Computed values

Formula & Space group & System & Theory & Remark & Result & experiment \\
\hline
orthorhombic copper germanium selenide & - & (100) face, 10.1 Å thick film & DFT (LDA) & - & theoretical E$_{gap}$ 0.0 eV & bulk Cu2GeSe3 (Imm2): band gap 0.8 eV (thermal gap) \\
Al2Se3 & R3 & neutral Al vacancy (3-fold site), 30-atom cell, Al-rich & DFT (LDA) & doubtful: it includes the strain energy of another functional's geometry & E$_{f}$ 2.2 eV & - \\
MgZn4O5 & R3m & Ga substituting for Zn (site 3 of 4), 8.33% Ga & DFT-PBE & - & lattice parameter along the a axis 3.280 Å; lattice parameter c 40.03 Å; average distance from the dopant site to its 4 nearest neighbors 1.912 Å; relative change in mean atomic volume 0.704 % & - \\
rhombohedral divanadium trioxide & - & (0001) face, 9.5 Å thick film & RPBE & - & electronic density of states near the Fermi level (within about 0.2 eV) 0.488 states/eV per atom; spin polarization P close to the Fermi level 73.32 %; maximum atom-resolved spin moment 1.799 Bohr magnetons & - \\